Calculated properties

With HSE06@PBE, we obtain for As1 Ga5 In1 P5 [P3m1, No. 156] a computed band gap of 1.50 eV.

Calculations on Zr5CuPb3 intermetallic [P63/mcm, No. 193] ((0001)-plane biaxial strain: -0.5%) with PBE yield an a of 8.740 Å, a unit cell dimension c of 5.972 Å, a mass density of 9.593 g cm⁻³, an avg. NN distance r_NN of 2.861 Å, a minimum first-shell distance around Cu of 2.707 Å and a longest center-to-vertex distance in the Cu coordination polyhedron of 2.986 Å.

With PBE, we obtain for Au2CuSn3 intermetallic [C2/m, No. 12] ((001)-plane biaxial strain: +1.5%) a density of states within about 0.4 eV of the Fermi energy of 0.389 states/eV per atom, an E(ε) − E(0) of 2.851 meV/atom and an average of the two in-plane principal stresses (tension taken as positive) of 1.520 GPa.

Calculations on Mg2 S1 Se1 [P3m1, No. 156] (+2% strain along [0001], no Poisson relaxation) with PBEsol yield a softest optical mode frequency at q = 0 (negative if unstable) of 70.05 1/cm and an ε_∞ (isotropic average) of 4.431.

With HSE06@PBE, we obtain for I1 In1 Li1 P1 [R3m, No. 160] (using the LiInPBr cell parameters) a computed band gap of 0.99 eV.

Calculations on the lead hafnium zirconium oxide Pb2HfZrO6 [P4mm, No. 99] with r2SCAN yield a reciprocal of the direction-averaged inverse hole effective mass of 0.600 mₑ.

Calculations on the aluminum zirconium oxide Al2ZrO5 [Cmcm, No. 63] ((001)-plane biaxial strain: +1%) with PBEsol yield a computed smallest direct gap of 4.881 eV.

Calculations on Sr2RuSnO6 [I4/m] (+0.5% uniaxial strain along [001]) with PBEsol yield a mean atomic volume of 12.6 Å^3/atom.